Simulation summary

compound  space group  system  theory  remark  result  experimental value
TiCuAl(11-20) surface  P-6m2  6.3 Å film  LDA  -  electron work function 4.59 eV  -
Zr4TiC5  C2/m  Sc substituting for Zr (site 1 of 2), 1 in 12  r²SCAN+SOC  doubtful: it includes the strain energy of another functional's geometry  ΔE_sub 0.97 eV  -
Hf4PdCu  Cmmm  point defect V(Cu)^0, 36-atom cell, from the pure elements  PBEsol  -  defect formation enthalpy ΔH_f 1.31 eV  -
Ir3Ni  Pmmm  point defect Ni(Ir)^0 (next to 10 Ir and 2 Ni), 32-atom cell, Ir-rich  TM  doubtful: it includes the strain energy of another functional's geometry  defect formation enthalpy ΔH_f 0.29 eV  -
Ga3PSb2  P3m1  point defect V(Sb)^0 (site 2 of 2), 24-atom cell, from the pure elements  LAK  doubtful: it includes the strain energy of another functional's geometry  defect formation enthalpy ΔH_f 2.24 eV  -
AgSCO3F3  R-3  sheet, 1 layer  r²SCAN+D4  doubtful: it includes the strain energy of another functional's geometry  ΔE_f -1.35 eV per atom  -
CsRbY2Se4(11-20) surface  P-6m2  8.4 Å film  HSE06  -  computed E_gap 3.08 eV  -
Zr2PtGa2  P4/mbm  -  TM  -  density of states within about 0.2 eV of the Fermi energy 0.366 states/eV per atom  -
Cs2GeI4  I4/mmm  -  r2SCAN  -  cell volume per atom 47.7 Å³/atom  -
Na2SiTeO6  R3  point defect Si(Te)^0, 40-atom cell  PBE0-1/3  -  computed largest spacing between adjacent energy levels near the Fermi level 4.716 eV; computed occupied-unoccupied gap 4.716 eV; total spin magnetic moment of the cell 2 Bohr magnetons; maximum spin magnetic moment on a single atom 0.502 Bohr magnetons  -
Fe  Fm-3m  -  r2SCAN  doubtful  net magnetization 2.61 Bohr magnetons per atom  Fe (bcc, Im-3m): saturation moment per atom = 2.2 μB
K4Li2AlGaP4  I222  -  PBEsol  -  ρ_calc 2.393 g/cm^3; average nearest-neighbor distance 2.728 angstrom; lattice parameter a 6.080 angstrom; cell length b 6.083 angstrom; cell parameter along the c axis 14.66 angstrom; mean Al–neighbor distance (4 nearest neighbors) 2.423 angstrom  -